* potassium manganese vanadium oxide (K2Mn3V8O17) (space group C2): r2SCAN+U density ρ 4.15 g cm⁻³, ΔE vs. competing phases 65 meV atom⁻¹